Computed values

zincblende GaP, vacancy-magnesium pair (V_{P}–Mg_{Ga}), charge -3, spin 1/2, about Cs symmetry, nucleus: Ga with 4 P at 2.35 to 2.38 Å, 4.17 Å from the atom with the most spin, mean of 2 alike | r2SCAN on HSE06 geometries | site spin magnetisation (Voronoi-cell integration) 0.026 electrons
zircon-type HfSiO₄, vacancy-boron pair (V_{O}–B_{Si}), charge +2, spin 1/2, about Cs symmetry, nucleus: Hf with 8 O at 2.10 to 2.26 Å, 4.15 Å from the atom with the most spin, mean of 2 alike | r2SCAN on HSE06 geometries | site spin magnetisation (Voronoi-cell integration) -0.002 electrons
ordered Hf₀.₅Zr₀.₅O₂ [Pc, no. 7], tungsten-carbon pair (W_{Hf}–C_{O}), polar orthorhombic phase, Hf and Zr in alternate (001) planes, charge -1, spin 1/2, on the O site with 1 Hf and 2 Zr at a mean 2.11 Å, about C1 symmetry, nucleus: Hf with 7 O at 2.03 to 2.28 Å, 3.75 Å from the atom with the most spin | DD-PBE0 on HSE06 geometries | site spin magnetisation (Voronoi-cell integration) 0.003 electrons
α-Al₂O₃ [R3̄c, no. 167], osmium replacing aluminum, charge 0, spin 1/2, about C3 symmetry, nucleus: Os with 6 O at 2.02 to 2.04 Å, part of the defect and with the most spin | PBEsol on HSE06 geometries | site spin magnetisation (Voronoi-cell integration) 0.731 electrons
hexagonal La2O3 [P-3m1], Sn on La's site, charge -2, spin 1/2, about C1 symmetry, nucleus: La with 7 O at 2.32 to 2.81 Å, 4.03 Å from the atom with the most spin, mean of 2 alike | r2SCAN on HSE06 geometries (remark: this charge is never the stable one) | site spin magnetisation (Voronoi-cell integration) 0.006 electrons
m-ZrO₂, gallium-fluorine pair (Ga_{Zr}–F_{O}), charge +1, spin 1/2, on the O site with 3 Zr at a mean 2.09 Å, about C1 symmetry, nucleus: Ga with 5 O at 1.90 to 2.12 Å, part of the defect, 2.12 Å from the atom with the most spin | r2SCAN on HSE06 geometries (remark: a lower, rearranged state exists) | site spin magnetisation (Voronoi-cell integration) -0.009 electrons
2H-AlN, zirconium-hafnium pair (Zr_{Al}–Hf_{Al}), charge 0, spin 1, about Cs symmetry, nucleus: Hf with 5 N at 2.05 to 2.88 Å, part of the defect, 2.84 Å from the atom with the most spin | HSE (remark: the ground state is unsure) | site spin magnetisation (Voronoi-cell integration) 0.477 electrons | s-projected spin magnetization within the atom's PAW sphere 0.003 electrons | PAW-sphere p spin population of the atom 0.016 electrons | Nd↑ − Nd↓ in the atom's PAW sphere 0.314 electrons
HfO2 [Pca21], C on O's site next to La on Hf's site, charge 0, spin 1/2, on the O site with 4 Hf at a mean 2.18 Å, about C1 symmetry, nucleus: Hf with 6 O at 2.05 to 2.17 Å and 1 C at 2.57 Å, 2.57 Å from the atom with the most spin | r2SCAN on HSE06 geometries (remark: the electron may be partly the host's own) | site spin magnetisation (Voronoi-cell integration) 0.066 electrons